Calculated properties

formula, symmetry, case, method, remark, E_surf [J m⁻²]
tetragonal plutonium oxyfluoride (PuOF), "P4/nmm, tetragonal", "(100) face, 9.8 Å film", HSE, doubtful: it includes the strain energy of another functional's geometry, 0.59